Computed values

Calculations on the (100) facet of Zr3TaSi2 [Fmm2, No. 42] with r2SCAN yield a surface energy per unit area of 2.26 J/m^2.
Calculations on the (041) facet of Gd2Ni2In [Cmmm, No. 65] with r2SCAN yield a surface energy per unit area of 1.16 J/m^2.
With r2SCAN, we obtain for the (011) facet of BaAg2In2 [Pnma, No. 62] a surface energy per unit area of 0.74 J/m^2.
Calculations on the (211) facet of sigma-Ta11Al4 with r2SCAN yield a surface energy per unit area of 2.62 J/m^2.
With r2SCAN, we obtain for the (001) facet of Ti2Pd9Pb [P4/mmm, No. 123] a surface energy per unit area of 1.26 J/m^2.
Calculations on the (211) facet of LaPd3Se4 [Pm-3n, No. 223] with r2SCAN yield a surface energy per unit area of 0.67 J/m^2.
With r2SCAN, we obtain for the (017) facet of Ca2Rh3P3 [Immm, No. 71] a surface energy per unit area of 1.05 J/m^2.
With r2SCAN+rVV10, we obtain for the (110) facet of Cd2Ge2As3P [C2, No. 5] a surface energy per unit area of 0.83 J/m^2.
With r2SCAN, we obtain for the (100) facet of PdSnS [P2_13, No. 198] a surface energy per unit area of 0.71 J/m^2.
Calculations on the (01-12) facet of Cu17Sn2 [R-3m, No. 166] with r2SCAN yield a surface energy per unit area of 1.32 J/m^2.
Calculations on the (321) facet of Co9Si4B2 [I-42m, No. 121] with r2SCAN yield a surface energy per unit area of 2.45 J/m^2.
With r2SCAN, we obtain for the (30-31) surface of ScPd6Si4 [P-6m2] a surface energy per unit area of 1.45 J/m^2.